First-principles data

O2Pr2Te (space group I4/mmm, no. 139) by r²SCAN (remark: 4f moments left out) => total magnetic moment per atom 0.00 μ_B/atom
GeSiSb2As2 (space group Pbam) by r²SCAN => total magnetic moment per atom 0.00 μ_B/atom
orthorhombic F3Sm by r²SCAN (remark: 4f moments left out) => total magnetic moment per atom 0.00 μ_B/atom
ordered Mg0.25Hg0.5Cd0.25Se (space group I-42m, no. 121) by r2SCAN+rVV10 => total magnetic moment per atom 0.00 μ_B/atom